DFT results

crystal & system & theory & remark & result \\
\hline
clean Cu2O(111) surface & surface Cu atom (bonded to O, and to N of the adsorbate; 0.3 Å below the adsorbate-free surface's top heavy atom) beside intact adsorbed SiMe2(NMe2)2, surface concentration Γ = 0.81 nm⁻² & PBEsol ΔSCF on r2SCAN+rVV10 geometries & its lab check passed, but had no case like this; another termination may be more stable; the surface is metastable, as it has a lower form; its calibration, in a metal, may not carry over; less sure for a transition metal in a compound & core-level Cu 2p3/2 binding energy (from the vacuum level of the adsorbate-free surface, calibrated to one measured line) 937.69 eV \\
adsorbate-free Cu(111) & surface Cu atom (bonded to 9 Cu, and to N of the adsorbate; 0.3 Å above the adsorbate-free surface's top heavy atom; one of 2 alike) beside intact adsorbed Hf(NEtMe)4, surface concentration Γ = 0.67 nm⁻² & RPBE ΔSCF on r2SCAN+rVV10 geometries & its lab check passed, but had no case like this & core-level Cu 2p3/2 binding energy (from the Fermi level, calibrated to one measured line) 932.57 eV; core-level Cu 2p3/2 binding-energy shift (relative to the substrate's own line) -0.24 eV \\